First-principles data

- NbCoAs [Pnma], (010) surface, 3.7 Å film: r²SCAN E_surf 1.8 J m⁻²